{"formula": "PbSnSSe", "sg": "P2/m", "case": "neutral Pb vacancy (next to 4 S and 2 Se), 32-atom cell, from the pure elements", "xc": "HSE06", "remark": "doubtful: it includes the strain energy of another functional's geometry", "formation energy [eV]": 1.48}
{"formula": "Mo2NbTaC3", "sg": "R3m, rhombohedral", "case": "neutral Nb vacancy, 28-atom cell, μ_i = μ_i(pure element)", "xc": "MACE-MPA-0 (machine-learned potential)", "formation energy [eV]": 4.01}
{"formula": "Cd6HgS6Se", "sg": "R3m", "case": "neutral S vacancy (site 1 of 6), 42-atom cell, from the pure elements", "xc": "HSE06", "remark": "doubtful: it includes the strain energy of another functional's geometry", "formation energy [eV]": 1.73}
{"formula": "Al11Co", "sg": "P-3m1, trigonal", "case": "neutral Al vacancy (site 4 of 6), Co-rich limit, 48-atom supercell", "xc": "HSE06", "remark": "doubtful: it includes the strain energy of another functional's geometry", "formation energy [eV]": 0.51}
{"formula": "AlIn3As2Sb2", "sg": "Fmm2, orthorhombic", "case": "neutral In vacancy (site 2 of 2), 32-atom cell, μ_i = μ_i(pure element)", "xc": "r2SCAN", "formation energy [eV]": 3.01}
{"formula": "Pd3V13", "sg": "Amm2, orthorhombic", "case": "neutral antisite Pd on the vanadium sublattice (site 2 of 7), Pd-rich limit, 32-atom supercell", "xc": "PBEsol", "formation energy [eV]": -0.59}
{"formula": "In4PAsSb2", "sg": "I-42m, tetragonal", "case": "neutral antisite As on the Sb sublattice, 32-atom cell, μ_i = μ_i(pure element)", "xc": "AM05", "remark": "doubtful: it includes the strain energy of another functional's geometry", "formation energy [eV]": -0.28}
{"formula": "PdCs2I2Cl4", "sg": "I4/mmm, tetragonal", "case": "neutral antisite I on the Cl sublattice, 36-atom cell, μ_i = μ_i(pure element)", "xc": "r2SCAN+SOC", "remark": "doubtful: it includes the strain energy of another functional's geometry", "formation energy [eV]": 0.80}
{"formula": "RhCdF6", "sg": "R-3, rhombohedral", "case": "neutral Cd vacancy, 32-atom cell, μ_i = μ_i(pure element)", "xc": "PET-OMat-S+D3(BJ) (machine-learned potential)", "formation energy [eV]": 4.77}
{"formula": "CaCO3-IIIb", "sg": "P-1, triclinic", "case": "neutral Ca vacancy (8-fold site), 40-atom cell, μ_i = μ_i(pure element)", "xc": "MS-B86bl", "remark": "doubtful: it includes the strain energy of another functional's geometry", "formation energy [eV]": 9.65}
{"formula": "WMoGe2Si2", "sg": "P4/mmm", "case": "neutral Mo vacancy, 24-atom cell, from the pure elements", "xc": "LDA", "remark": "doubtful: it includes the strain energy of another functional's geometry", "formation energy [eV]": 3.05}
{"formula": "Ga2Au4Mg2Sr3", "sg": "P-3m1, trigonal", "case": "neutral Sr vacancy (12-fold site), 33-atom cell, μ_i = μ_i(pure element)", "xc": "WC", "remark": "doubtful: it includes the strain energy of another functional's geometry", "formation energy [eV]": 3.60}